Simulation summary

1. VSi2 (P6_222), N trapped at a vacancy of V, nitrogen with 4 Si in its first coordination shell: DFT (r2SCAN) (remark: not checked against measurements) binding energy E_b between the vacancy and the N interstitial (zero-point vibrations omitted, positive if binding is favourable) 0.72 eV, interstitial N–vacancy binding energy including zero-point energy (positive = attractive) 0.76 eV
2. W2C (P-31m), N trapped at a vacancy of C, the lowest of the inequivalent C sites, N next to 6 W: PBEsol on rescaled r2SCAN geometries (remark: not checked against measurements; the lowest interstitial has a host atom off its site, which may take a high barrier to reach; in the undisturbed crystal it would dissolve less, bind to vacancies more strongly and perhaps move faster; includes the vacancy's move to another kind of site) binding energy E_b between the vacancy and the N interstitial (zero-point vibrations omitted, positive if binding is favourable) 1.12 eV, energy released when the vacancy captures an interstitial N atom (positive if exothermic, with r²SCAN zero-point correction) 1.12 eV